Simulation summary

* PdAg (P-6m2): r2SCAN computed band-gap energy 0.00 eV